First-principles data

orthorhombic lanthanum nickel antimonide La$_{2}$NiSb in Pnma, No. 62, (010) facet, 11.2-Å-thick slab | DFT (PBEsol) | WF: 3.1 eV
rhombohedral rubidium silver fluoride RbAgF$_{2}$ in R$\bar{3}$m, No. 166, (10$\bar{1}$0) facet, 4.7-Å-thick slab | DFT (PBEsol) | ionization energy: 4.5 eV
Mg3ZnGa2P2N8 in P1 | r2SCAN+D3(BJ)-ATM | mean clamped-ion dielectric constant: 4.517 | long-wavelength index of refraction (isotropic average): 2.125
orthorhombic intermetallic Cu$_{7}$PtAu in Imm2, No. 44 | r2SCAN meta-GGA | average distance between Cu and its 12 nearest neighbours: 2.614 Å
trigonal indium aluminum arsenide In$_{3}$AlAs$_{4}$ in P3m1, No. 156, (11$\bar{2}$0) facet, 6.3-Å-thick slab | r2SCAN+rVV10 | E$_{vac}$ − E$_{CBM}$: 4.2 eV
Be4SbAsN6 in Cm | HSE06 hybrid DFT | theoretical E$_{gap}$: 4.1 eV
tetragonal intermetallic Rh$_{2}$CoAl$_{3}$ in P4/mmm, No. 123, $\mathrm{Rh_{Co}}^{0}$, 24-site supercell | HSE06 hybrid DFT | near-Fermi-level density of states (DOS, window half-width ≈ 0.4 eV): 0.167 states/eV per atom | near-E$_{F}$ spin polarization: 24.39 % | net spin magnetization integrated over the cell: 2.532 μ_B | largest local spin magnetic moment μ$_{spin}$: 1.315 μ_B
tetragonal intermetallic RhAg$_{2}$Zn$_{5}$ in I4/mmm, No. 139, (100) facet, 3.9-Å-thick slab | PET-MAD-S 1.6 (machine-learned potential) | γ$_{surf}$: 1.1 J/m2